First-principles data

formula; system; functional; remark; result
V_O defect in amorphous InGaZnO4 with a low density of 5.53 g/cm³; 168-atom sample no. 2, Fermi level at the conduction band minimum, against ½O2; HSE06; "a learned potential made the glass; not checked against measurements"; lowest formation energy plus long-range migration barrier (charge +2) 4.10 eV
H at an interstitial site in amorphous In-Zn oxide (In:Zn = 1:3 at. ratio); 153-atom sample no. 2, Fermi level at the conduction band minimum, against ½H2; HSE06 (relaxed in HSE06); "a learned potential made the glass; the activation energy is too high, to judge by measurements"; lowest formation energy plus long-range migration barrier (charge +1) 0.11 eV
H at an interstitial site in amorphous Ga-Zn oxide (Ga:Zn = 2:1 at. ratio); 168-atom sample no. 8, Fermi level at the conduction band minimum, against ½H2; DD-PBE0; "a learned potential made the glass; the activation energy is too high, to judge by measurements"; lowest formation energy plus long-range migration barrier (charge +1) 1.77 eV
an O vacancy in amorphous In-Ga-Zn oxide (In:Ga:Zn = 1:1:2); 162-atom sample no. 6, Fermi level at the conduction band minimum, against ½O2; HSE06; "a learned potential made the glass; not checked against measurements"; lowest formation energy plus long-range migration barrier (charge +2) 3.80 eV
H_i in a-In-Ga-Zn-O (In:Ga:Zn = 1:2:1); 171-atom sample no. 4, Fermi level at the conduction band minimum, against ½H2; HISS; "a learned potential made the glass; the activation energy is too high, to judge by measurements"; lowest formation energy plus long-range migration barrier (charge +1) 0.73 eV
an O vacancy in amorphous Ga-Zn oxide (Ga:Zn = 1:5); 150-atom sample no. 5, Fermi level at the conduction band minimum, against ½O2; HSE06; "a learned potential made the glass; not checked against measurements"; lowest formation energy plus long-range migration barrier (charge +2) 4.62 eV
V_O in a-In-Zn-O (In:Zn = 1:2); 156-atom sample no. 4, Fermi level at the conduction band minimum, against ½O2; r2SCAN; "a learned potential made the glass; not checked against measurements"; lowest formation energy plus long-range migration barrier (charge +2) 2.42 eV
H_i in a-In-Ga-Zn-O (In:Ga:Zn = 5:1:6); 162-atom sample no. 2, Fermi level at the conduction band minimum, against ½H2; r2SCAN; "a learned potential made the glass; the activation energy is too high, to judge by measurements"; lowest formation energy plus long-range migration barrier (charge +1) -0.33 eV
V_O in a-Ga-Zn-O (Ga:Zn = 1:1); 162-atom sample no. 2, Fermi level at the conduction band minimum, against ½O2; r2SCAN; "a learned potential made the glass; not checked against measurements; corrected for the glass's own relaxation"; lowest formation energy plus long-range migration barrier (charge +2) 4.14 eV
an O vacancy in amorphous In-Ga-Zn oxide (In:Ga:Zn = 1:1:4); 156-atom sample no. 3, Fermi level at the conduction band minimum, against ½O2; HSE06; "a learned potential made the glass; not checked against measurements; the highest saddle's energy is only estimated"; lowest formation energy plus long-range migration barrier (charge +2) 3.88 eV
interstitial H in amorphous In-Ga-Zn oxide (In:Ga:Zn = 2:1:2); mean over samples, Fermi level at the conduction band minimum, against ½H2; HSE06 (relaxed in HSE06); "a learned potential made the glass; the activation energy is too high, to judge by measurements"; lowest formation energy plus long-range migration barrier (charge +1) 0.09 eV
V_O in a-In2O3; mean over samples, Fermi level at the conduction band minimum, against ½O2; r2SCAN; "a learned potential made the glass; not checked against measurements"; lowest formation energy plus long-range migration barrier (charge +2) 2.12 eV
H_i in a-In-Ga-Zn-O (In:Ga:Zn = 1:3:2); 168-atom sample no. 2, Fermi level at the conduction band minimum, against ½H2; DD-PBE0; "a learned potential made the glass; the activation energy is too high, to judge by measurements"; lowest formation energy plus long-range migration barrier (charge +1) 1.18 eV
H at an interstitial site in amorphous In-Ga oxide (In:Ga = 1:5 at. ratio); 180-atom sample no. 6, Fermi level at the conduction band minimum, against ½H2; HSE06; "a learned potential made the glass; the activation energy is too high, to judge by measurements"; lowest formation energy plus long-range migration barrier (charge +1) 0.86 eV
H_i in a-In-Ga-Zn-O (In:Ga:Zn = 1:3:6); 154-atom sample no. 4, Fermi level at the conduction band minimum, against ½H2; HSE06; "a learned potential made the glass; the activation energy is too high, to judge by measurements"; lowest formation energy plus long-range migration barrier (charge +1) 0.41 eV
H_i in a-In-Ga-Zn-O (In:Ga:Zn = 3:2:1); 174-atom sample no. 7, Fermi level at the conduction band minimum, against ½H2; HISS; "a learned potential made the glass; the activation energy is too high, to judge by measurements"; lowest formation energy plus long-range migration barrier (charge +1) 0.54 eV
oxygen vacancy in 2:1:1 amorphous In-Ga-Zn oxide (In:Ga:Zn cation ratio); 171-atom sample no. 3, Fermi level at the conduction band minimum, against ½O2; HSE06 (relaxed in HSE06); "a learned potential made the glass; not checked against measurements; the highest saddle's energy is only estimated"; lowest formation energy plus long-range migration barrier (charge +2) 3.19 eV
V_O in a-In-Zn-O (In:Zn = 1:5); 150-atom sample no. 2, Fermi level at the conduction band minimum, against ½O2; HISS; "a learned potential made the glass; not checked against measurements; a lower path may be missing"; lowest formation energy plus long-range migration barrier (charge +2) 4.23 eV
H_i in a-In-Ga-Zn-O (In:Ga:Zn = 1:4:1); 174-atom sample no. 3, Fermi level at the conduction band minimum, against ½H2; DD-PBE0; "a learned potential made the glass; the activation energy is too high, to judge by measurements"; lowest formation energy plus long-range migration barrier (charge +1) 1.42 eV
H_i in a-In-Ga-Zn-O (In:Ga:Zn = 4:1:1); 174-atom sample no. 2, Fermi level at the conduction band minimum, against ½H2; HSE06; "a learned potential made the glass; the activation energy is too high, to judge by measurements"; lowest formation energy plus long-range migration barrier (charge +1) 0.02 eV
H at an interstitial site in amorphous Ga-Zn oxide (Ga:Zn = 5:1 at. ratio); 174-atom sample no. 2, Fermi level at the conduction band minimum, against ½H2; r2SCAN; "a learned potential made the glass; the activation energy is too high, to judge by measurements"; lowest formation energy plus long-range migration barrier (charge +1) 0.65 eV